First-principles data

Sn2Al3CoZr3 (P-62m, no. 189), (10-10) surface, 18.1 Å thin film by hybrid DFT (HSE06) (remark: doubtful: it includes the strain energy of another functional's geometry) -> surface energy 1.2 J/m²
Ag2CuAl2 (R-3m), (10-11) surface, 9.9 Å film by HISS -> work function 4.0 eV
Cr4ZnCuS8 (I-4m2, no. 119), Cu_Cr⁰, cell size N_atoms = 28 by hybrid DFT (HSE06) (remark: doubtful: a reported test of magnetic order or of stability may not show what is said of it) -> net spin moment of the cell 17.05 μB
Sc5Si2Bi (Fmmm, no. 69), Sc_Bi⁰, cell size N_atoms = 32 by r²SCAN+D3(BJ) -> density of states within about 0.4 eV of the Fermi level 1.070 states/eV per atom
Ag7Pd2 (P-31m, no. 162), (0001) surface, 6.9 Å thin film by DFT-PBEsol -> work function 4.7 eV
BiCuBaTe3 (P2_1/m, no. 11), (010) surface, 13.2 Å thin film by DFT-PBEsol -> surface energy 0.4 J/m²
Al3Ir (Pnma, no. 62), In_Al (site 1 of 2), 1 of 24 replaced by BEEF-vdW (remark: doubtful: it includes the strain energy of another functional's geometry) -> substitution energy 0.9 eV
HfSnS4 (Pmc21), sheet, 1 layer by rVV10 -> cleavage energy 0.3 J/m²
Sr4Pt3Ga (Pmm2), neutral Sr vacancy (next to 6 Pt), 32-atom cell by DFT (r2SCAN) -> mean outward shift of the defect site's first shell of neighbours 0.062 Å, largest shift of a host atom 0.266 Å
CoMoP (Pnma, no. 62) by DFT (r2SCAN) -> density of states within about 0.4 eV of the Fermi level 0.615 states/eV per atom
La2ZnVO6 (R-3), (11-20) surface, 5.6 Å film by HSE12 (remark: doubtful: the result may have an error that comes from the set-up or the analysis) -> largest spin moment on one atom 0.784 μB
Sn2Ir2Ca (P4/nmm, no. 129) by hybrid DFT (HSE06) -> density of states within about 0.4 eV of the Fermi level 0.376 states/eV per atom
Sn4NiLa2 (Amm2, no. 38), (110) surface, 8.0 Å thin film by HSE12s (remark: doubtful: it includes the strain energy of another functional's geometry) -> surface energy 1.0 J/m²
CuRhZrMg (F-43m, no. 216), Hf_Zr, 1 of 8 replaced by DFT (r2SCAN) -> lattice constant a 6.377 Å, mean distance from the doped site to its 8 nearest neighbours 2.736 Å, change in volume per atom -0.274 %
HfPo (Fm-3m, no. 225), (001) surface, 5.9 Å thin film by hybrid DFT (HSE06) (remark: doubtful) -> density of states within about 0.2 eV of the Fermi level 0.904 states/eV per atom
Sn3CuAuCo (P-3m1, no. 164) by DFT-PBEsol -> lowest optical phonon at the zone centre (negative if imaginary) 46.51 cm⁻¹
Cu6FeMnSc8 (Fmmm, no. 69) by N12 -> density of states within about 0.4 eV of the Fermi level 1.038 states/eV per atom, spin polarisation near the Fermi level -19.96 %, largest spin moment on one atom 2.371 μB
Ag4TeO4S (P2_13, no. 198) by vdW-DF2 (remark: doubtful: it includes the strain energy of another functional's geometry) -> formation energy -0.7 eV per atom
NiFe5 (C2/m, no. 12) by MACE-MPA-0 (machine-learned potential) (remark: not the ground state) -> shear modulus (Hill average) 35.06 GPa, Young's modulus (Hill average) 94.85 GPa, Poisson's ratio (Hill average) 0.353, longitudinal speed of sound in a polycrystal 4.364 km/s, transverse speed of sound in a polycrystal 2.081 km/s, elastic Debye temperature 308.3 K
Sc6Te2Se (C2/m, no. 12), (010) surface, 7.6 Å thin film by vdW-DF-cx -> work function 2.6 eV
Sc2Se (P6_3/mmc, no. 194), Zr_Sc, 1 of 16 replaced by hybrid DFT (HSE06) (remark: doubtful: the cell isn't fully relaxed) -> density of states within about 0.4 eV of the Fermi level 0.903 states/eV per atom
K2RuBr6 (C2/m) by hybrid DFT (HSE06) -> formation energy -1.2 eV per atom
AlZn3Ag12 (P4/mmm, no. 123), Al_Ag⁰ (site 5 of 5), supercell size: 32 atoms, reference: pure elements by DFT-PBEsol (remark: doubtful) -> formation energy -0.2 eV
Ga3CoHf3 (C2/m, no. 12), (100) surface, 9.3 Å thin film by r²SCAN+rVV10 -> work function 3.9 eV